First-principles data

gaseous AlHMe, name: hydrido(methyl)aluminium
functional: G0W0@ωB97X-D3(BJ)//ωB97X-D3(BJ)
remark: not checked against measurements
binding energy of occupied level 1 counted down from the HOMO, degenerate levels counted once: 7.7 eV
binding energy of occupied level 2 counted down from the HOMO, degenerate levels counted once: 10.5 eV
binding energy of occupied level 3 counted down from the HOMO, degenerate levels counted once: 10.9 eV
binding energy of occupied level 4 counted down from the HOMO, degenerate levels counted once: 13.1 eV
binding energy of occupied level 5 counted down from the HOMO, degenerate levels counted once: 13.8 eV
binding energy of occupied level 6 counted down from the HOMO, degenerate levels counted once: 14.1 eV

gaseous IrCp(N2), name: (cyclopentadienyl)(dinitrogen)iridium
functional: G0W0@ωB97X-D3(BJ)//ωB97X-D3(BJ)
remark: not checked against measurements
binding energy of occupied level 1 counted down from the HOMO, degenerate levels counted once: 6.8 eV
binding energy of occupied level 2 counted down from the HOMO, degenerate levels counted once: 6.9 eV
binding energy of occupied level 3 counted down from the HOMO, degenerate levels counted once: 7.8 eV
binding energy of occupied level 4 counted down from the HOMO, degenerate levels counted once: 8.4 eV
binding energy of occupied level 5 counted down from the HOMO, degenerate levels counted once: 8.9 eV
binding energy of occupied level 6 counted down from the HOMO, degenerate levels counted once: 10.0 eV

gaseous Zr(OiPr)3, name: triisopropoxozirconium
functional: G0W0@ωB97X-D3(BJ)//ωB97X-D3(BJ)
remark: not checked against measurements
binding energy of occupied level 1 counted down from the HOMO, degenerate levels counted once: 5.9 eV
binding energy of occupied level 2 counted down from the HOMO, degenerate levels counted once: 9.9 eV
binding energy of occupied level 3 counted down from the HOMO, degenerate levels counted once: 10.0 eV
binding energy of occupied level 4 counted down from the HOMO, degenerate levels counted once: 10.4 eV
binding energy of occupied level 5 counted down from the HOMO, degenerate levels counted once: 12.8 eV
binding energy of occupied level 6 counted down from the HOMO, degenerate levels counted once: 13.4 eV

gaseous TaO2F, name: fluorodioxotantalum
functional: G0W0@ωB97X-D3(BJ)//ωB97X-D3(BJ)
remark: not checked against measurements
binding energy of occupied level 1 counted down from the HOMO, degenerate levels counted once: 10.9 eV
binding energy of occupied level 2 counted down from the HOMO, degenerate levels counted once: 11.9 eV
binding energy of occupied level 3 counted down from the HOMO, degenerate levels counted once: 12.1 eV
binding energy of occupied level 4 counted down from the HOMO, degenerate levels counted once: 12.5 eV
binding energy of occupied level 5 counted down from the HOMO, degenerate levels counted once: 13.0 eV
binding energy of occupied level 6 counted down from the HOMO, degenerate levels counted once: 13.5 eV

gaseous CuCp(OH), name: (cyclopentadienyl)(hydroxo)copper
functional: G0W0@ωB97X-D3(BJ)//ωB97X-D3(BJ)
remark: not checked against measurements
binding energy of occupied level 1 counted down from the HOMO, degenerate levels counted once: 8.5 eV
binding energy of occupied level 2 counted down from the HOMO, degenerate levels counted once: 8.7 eV
binding energy of occupied level 3 counted down from the HOMO, degenerate levels counted once: 9.3 eV
binding energy of occupied level 4 counted down from the HOMO, degenerate levels counted once: 10.0 eV
binding energy of occupied level 5 counted down from the HOMO, degenerate levels counted once: 10.3 eV
binding energy of occupied level 6 counted down from the HOMO, degenerate levels counted once: 10.5 eV

gaseous PdO, name: palladium monoxide
functional: G0W0@ωB97X-D3(BJ)//ωB97X-D3(BJ)
remark: not checked against measurements
binding energy of occupied level 1 counted down from the HOMO, degenerate levels counted once: 8.7 eV
binding energy of occupied level 2 counted down from the HOMO, degenerate levels counted once: 9.3 eV
binding energy of occupied level 3 counted down from the HOMO, degenerate levels counted once: 9.5 eV
binding energy of occupied level 4 counted down from the HOMO, degenerate levels counted once: 10.1 eV
binding energy of occupied level 5 counted down from the HOMO, degenerate levels counted once: 10.7 eV
binding energy of occupied level 6 counted down from the HOMO, degenerate levels counted once: 10.8 eV

gaseous Ti(NMe2)(OH), name: (dimethylamido)(hydroxo)titanium
functional: G0W0@ωB97X-D3(BJ)//ωB97X-D3(BJ)
remark: not checked against measurements
binding energy of occupied level 1 counted down from the HOMO, degenerate levels counted once: 6.3 eV
binding energy of occupied level 2 counted down from the HOMO, degenerate levels counted once: 7.2 eV
binding energy of occupied level 3 counted down from the HOMO, degenerate levels counted once: 8.3 eV
binding energy of occupied level 4 counted down from the HOMO, degenerate levels counted once: 10.8 eV
binding energy of occupied level 5 counted down from the HOMO, degenerate levels counted once: 11.3 eV
binding energy of occupied level 6 counted down from the HOMO, degenerate levels counted once: 13.2 eV

gaseous MnBr(CO)5, name: bromopentacarbonylmanganese
functional: G0W0@ωB97X-D3(BJ)//ωB97X-D3(BJ)
remark: not checked against measurements
binding energy of occupied level 1 counted down from the HOMO, degenerate levels counted once: 8.8 eV
binding energy of occupied level 2 counted down from the HOMO, degenerate levels counted once: 9.4 eV
binding energy of occupied level 3 counted down from the HOMO, degenerate levels counted once: 9.9 eV
binding energy of occupied level 4 counted down from the HOMO, degenerate levels counted once: 10.5 eV
binding energy of occupied level 5 counted down from the HOMO, degenerate levels counted once: 15.0 eV
binding energy of occupied level 6 counted down from the HOMO, degenerate levels counted once: 15.3 eV

gaseous W(NH3), name: amminetungsten
functional: G0W0@ωB97X-D3(BJ)//ωB97X-D3(BJ)
remark: not checked against measurements
binding energy of occupied level 1 counted down from the HOMO, degenerate levels counted once: 5.3 eV
binding energy of occupied level 2 counted down from the HOMO, degenerate levels counted once: 6.7 eV
binding energy of occupied level 3 counted down from the HOMO, degenerate levels counted once: 7.2 eV
binding energy of occupied level 4 counted down from the HOMO, degenerate levels counted once: 7.2 eV
binding energy of occupied level 5 counted down from the HOMO, degenerate levels counted once: 14.2 eV
binding energy of occupied level 6 counted down from the HOMO, degenerate levels counted once: 18.5 eV

gaseous SiOI2, name: diiodooxosilicon
functional: G0W0@ωB97X-D3(BJ)//ωB97X-D3(BJ)
binding energy of occupied level 1 counted down from the HOMO, degenerate levels counted once: 10.3 eV
binding energy of occupied level 2 counted down from the HOMO, degenerate levels counted once: 10.8 eV
binding energy of occupied level 3 counted down from the HOMO, degenerate levels counted once: 10.9 eV
binding energy of occupied level 4 counted down from the HOMO, degenerate levels counted once: 10.9 eV
binding energy of occupied level 5 counted down from the HOMO, degenerate levels counted once: 11.3 eV
binding energy of occupied level 6 counted down from the HOMO, degenerate levels counted once: 12.3 eV

gaseous SOF2, name: thionyl fluoride
functional: G0W0@ωB97X-D3(BJ)//ωB97X-D3(BJ)
binding energy of occupied level 1 counted down from the HOMO, degenerate levels counted once: 12.6 eV
binding energy of occupied level 2 counted down from the HOMO, degenerate levels counted once: 14.1 eV
binding energy of occupied level 3 counted down from the HOMO, degenerate levels counted once: 14.9 eV
binding energy of occupied level 4 counted down from the HOMO, degenerate levels counted once: 16.3 eV
binding energy of occupied level 5 counted down from the HOMO, degenerate levels counted once: 17.1 eV
binding energy of occupied level 6 counted down from the HOMO, degenerate levels counted once: 18.5 eV

gaseous nPrOH, name: 1-propanol
functional: G0W0@ωB97X-D3(BJ)//ωB97X-D3(BJ)
binding energy of occupied level 1 counted down from the HOMO, degenerate levels counted once: 10.8 eV
binding energy of occupied level 2 counted down from the HOMO, degenerate levels counted once: 12.0 eV
binding energy of occupied level 3 counted down from the HOMO, degenerate levels counted once: 12.5 eV
binding energy of occupied level 4 counted down from the HOMO, degenerate levels counted once: 12.8 eV
binding energy of occupied level 5 counted down from the HOMO, degenerate levels counted once: 13.6 eV
binding energy of occupied level 6 counted down from the HOMO, degenerate levels counted once: 14.9 eV